According to DFT-PBEsol, Ni₇Sn (P6̄m2, hexagonal) (biaxial ε∥ = -1.2%, (0001) plane) has an atomic volume of 11.3 Å^3/atom.

According to DFT (r2SCAN), Sc₂IrNi₂Pt (P1, triclinic) has an electronic density of states near the Fermi level (within about 0.4 eV) of 0.827 states/eV per atom and an energy relative to the C2/m ordering of 21.05 meV/atom.